compound	space group	system	method	net magnetic moment μ [μB/atom]
Ti-Ir-Co-Al compound TiIrCoAl	No. 216	constrained to the HfIrCoAl lattice	DFT-PBEsol	0.25